First-principles data

PBEsol run on Pd2GeSi (Pmc21, orthorhombic) (remark: doubtful) finished: density of states within about 0.2 eV of the Fermi energy = 0.245 states/eV per atom
PBE run on Ti2NiSi6 (Immm, orthorhombic), fixed Co2NiSi6 cell finished: computed energy gap = 0.00 eV
HSE03 run on SnSSe, 2D sheet (remark: doubtful) finished: E_vac − E_CBM = 5.20 eV
PW91 run on ScIn3O6 (R3, rhombohedral), under biaxial strain of +1.6% in the (0001) plane finished: computed minimum vertical band gap = 2.027 eV
SevenNet-0 (machine-learned potential) run on WMoN2 (Pmm2, orthorhombic), under biaxial strain of +1% in the (010) plane finished: volume per atom = 10.6 Å³ per atom
PBE run on Mo2Rh3 (P-3m1, trigonal), external pressure of 15 GPa finished: computed energy gap = 0.00 eV
PBEsol run on GeTeO4 (Cmmm, orthorhombic), external pressure of 5 GPa finished: lattice constant a = 6.704 Å, unit cell dimension b = 6.727 Å, c-axis lattice parameter = 3.075 Å, crystal density = 6.328 g cm⁻³, mean nearest-neighbour (NN) spacing = 1.946 Å, minimum first-shell distance around Ge = 1.881 Å
LDA run on TiNb2TaC4 (P2/m, monoclinic), under biaxial strain of +1.2% in the (100) plane finished: density of states within about 0.2 eV of the Fermi energy = 0.354 states/eV per atom
MEAM (force field) run on bcc Fe (Im-3m, cubic), uniaxially strained by +2.25% along [110] finished: strain energy per atom = 4.234 meV atom⁻¹, uniaxial stress (+ tensile, − compressive) = 5.119 GPa
PBEsol run on MgZn2S3 (P3m1, trigonal) finished: elastic constant C33 = 127.3 GPa, elastic constant C44 = 21.02 GPa, isotropic Poisson ratio (VRH) = 0.332, isotropic aggregate V_P = 5.569 km/s, shear sound speed (polycrystalline) = 2.791 km/s, Debye temperature derived from elastic moduli = 341.7 K
r²SCAN run on famatinite-type Ga3AlAs4, under biaxial strain of +1% in the (100) plane finished: strain energy per atom = 1.604 meV atom⁻¹, mean in-plane stress (negative in compression) = 1.170 GPa
r²SCAN run on Ba2HgH6 (I4/mmm, tetragonal) finished: volume per atom = 15.0 Å³ per atom